Computed values

Sc2CoSnO6 [R3] was studied in r²SCAN+rVV10, where its maximum spin magnetic moment on a single atom equals 2.625 μB. Within PET-OMAD-S (machine-learned potential), ZrSnS4 [P2_1] is found to have a V/N of 21 Å³ per atom. Within r²SCAN+SOC, the (001) surface of SrGeN2 [P21/c] (13.1 Å film) is found to have an E_vac − E_VBM of 3.3 eV. Within r2SCAN meta-GGA, Hf2Ta3Si4 [P21/c] is found to have a near-Fermi-level density of states (DOS, window half-width ≈ 0.4 eV) of 0.327 states/eV per atom. CrCo2In [Fm-3m] was studied in PBEsol+DMFT, where its largest screened d-shell local moment in the paramagnetic phase equals 3.014 μB and its largest instantaneous d-shell magnetic moment equals 3.386 μB. Within MACE-MPA-0 (machine-learned potential), the (100) surface plane of Ca2ScCu9 [C2/m] (film 12.2 angstroms in thickness) is found to have a surface energy γ of 0.9 J m-2. Within r²SCAN+D3(BJ)-ATM+SOC, the (001) surface of Sc3InN4 [Pmmn] (12.7 Å film) is found to have an E_vac − E_VBM of 4.5 eV. HfZrAl [P6_3/mmc] was studied in r2SCAN meta-GGA, where its near-Fermi-level density of states (DOS, window half-width ≈ 0.4 eV) equals 0.825 states/eV per atom, its polycrystalline shear modulus in the Voigt-Reuss-Hill approximation equals 62.98 GPa, its VRH Young's modulus equals 159.2 GPa, its elastic stiffness c11 equals 199.6 GPa, its elastic stiffness c12 equals 95.85 GPa and its elastic stiffness c13 equals 55.69 GPa. HgBiAs [P3m1] was studied in r2SCAN meta-GGA, where its cell length a equals 4.139 Å, its cell length c equals 5.919 Å, its crystallographic density D_x equals 9.163 g/cm^3, its avg. NN distance r_NN equals 2.926 Å and its closest atom–atom distance equals 2.819 Å. A Pd-on-Mn substitution in Cu3Au-type MnPt3 (on 1 of 8 sublattice sites) was studied in r2SCAN meta-GGA, where its cell length a equals 3.912 Å, its average of the 12 shortest interatomic distances from the doping site equals 2.782 Å and its ΔV/V (per-atom volumes) equals 0.336 %. Within r2SCAN meta-GGA, the (11-20) surface of CoNiCu3 [R3m] (7.4 Å film) is found to have a near-Fermi-level density of states (DOS, window half-width ≈ 0.2 eV) of 0.593 states/eV per atom, a DOS spin polarization near E_F of -32.15 % and a maximum spin magnetic moment on a single atom of 2.067 μB. Within HLE16, a Cd-on-Al substitution (site 1 of 5) in InAl5AsSb5 [P3m1] (on 1 of 20 sublattice sites) (remark: doubtful: the moment doesn't fit the electron count, so bands are partly filled on this k-mesh) is found to have a total magnetization of the cell of 0.554 μB and a maximum spin magnetic moment on a single atom of 0.088 μB.